First-principles data

TiHf₄N₅(1 0 0) surface (space group I4/m), d_slab = 14.1 Å; DFT-r2SCAN; mean nearest-neighbour (NN) spacing: 2.151 Å; geometric slab thickness excluding atomic radii: 13.54 Å; minimum distance between any two atoms: 2.047 Å
NpAsTe(1 0 0) surface (space group P4/nmm), d_slab = 4.1 Å; DFT-PBEsol; mean nearest-neighbour (NN) spacing: 2.809 Å; geometric slab thickness excluding atomic radii: 3.672 Å; minimum distance between any two atoms: 2.536 Å
AgPdMgSr(112̄0) surface (space group R3m), d_slab = 11.5 Å; DFT-r2SCAN; mean nearest-neighbour (NN) spacing: 2.793 Å; geometric slab thickness excluding atomic radii: 9.231 Å; minimum distance between any two atoms: 2.577 Å
AuBaGe, film with its surfaces parallel to the (112̄0) planes, thickness ≈ 9 Å, indices referred to the ordered cell, Sr substituted for the outermost Ba; DFT-PBEsol; mean nearest-neighbour (NN) spacing: 2.770 Å; separation of the outermost nuclei along the surface normal: 6.871 Å; substituent–host NN distance in the slab: 3.344 Å
Pd₂Cr₂C, film with its surfaces parallel to the (101̄1) planes, thickness ≈ 7 Å, indices referred to the ordered cell, Ti substituted for the outermost Cr; DFT-PBEsol; mean nearest-neighbour (NN) spacing: 2.208 Å; separation of the outermost nuclei along the surface normal: 6.440 Å; substituent–host NN distance in the slab: 2.030 Å
Sn₄CoMn(1 0 0) surface (space group I422), d_slab = 9.6 Å; DFT-PBEsol; mean nearest-neighbour (NN) spacing: 2.612 Å; geometric slab thickness excluding atomic radii: 8.699 Å; minimum distance between any two atoms: 2.568 Å
HgPb₂Sn₂Se₅ (space group Cm); DFT-r2SCAN (remark: doubtful: the cells may differ in a second way, such as a distortion that only some of them made, so their differences needn't come from the stated change); mean nearest-neighbour (NN) spacing: 2.873 Å; cell length a: 14.23 Å; β (conventional cell): 117.1 °; mean nearest-neighbour (NN) distance of tin for a coordination number of 6: 3.024 Å
VTiN(1 0 0) surface (space group P4/nmm), d_slab = 7.5 Å; DFT-r2SCAN; mean nearest-neighbour (NN) spacing: 1.981 Å; geometric slab thickness excluding atomic radii: 6.128 Å; minimum distance between any two atoms: 1.889 Å
Al₂AgTi(1 0 0) surface (space group I4̄m2), d_slab = 5.8 Å; DFT-r2SCAN; mean nearest-neighbour (NN) spacing: 2.720 Å; geometric slab thickness excluding atomic radii: 3.860 Å; minimum distance between any two atoms: 2.684 Å
Sr5Mg (space group R32), (10-10) surface, 4.0 Å film; DFT-PBEsol; mean nearest-neighbour (NN) spacing: 3.824 Å; geometric slab thickness excluding atomic radii: 2.556 Å; minimum distance between any two atoms: 3.652 Å
InZr₆C(112̄0) surface (space group R3̄), d_slab = 4.3 Å; DFT-r2SCAN; mean nearest-neighbour (NN) spacing: 2.308 Å; geometric slab thickness excluding atomic radii: 3.243 Å; minimum distance between any two atoms: 2.129 Å
Ti6Ni2N (space group C2/m), (110) surface, 11.4 Å film; DFT-r2SCAN; mean nearest-neighbour (NN) spacing: 2.189 Å; geometric slab thickness excluding atomic radii: 10.54 Å; minimum distance between any two atoms: 1.906 Å
NiBa₂O₄(0 0 1) surface (space group I4/mmm), d_slab = 19.3 Å; DFT-r2SCAN; mean nearest-neighbour (NN) spacing: 2.140 Å; geometric slab thickness excluding atomic radii: 16.77 Å; minimum distance between any two atoms: 1.869 Å
CoSn (space group P63/mmc), (10-10) surface, 13.3 Å film; DFT-r2SCAN; mean nearest-neighbour (NN) spacing: 2.503 Å; geometric slab thickness excluding atomic radii: 11.66 Å; minimum distance between any two atoms: 2.398 Å
AgYCaS₃(1 0 0) surface (space group P2₁/m), d_slab = 7.3 Å; DFT-HSE06; mean nearest-neighbour (NN) spacing: 2.563 Å; geometric slab thickness excluding atomic radii: 6.377 Å; minimum distance between any two atoms: 2.471 Å
Cu₂Pt₃W(1 0 1) surface (space group P4/mmm), d_slab = 10.7 Å; DFT-r2SCAN; mean nearest-neighbour (NN) spacing: 2.582 Å; geometric slab thickness excluding atomic radii: 10.70 Å; minimum distance between any two atoms: 2.455 Å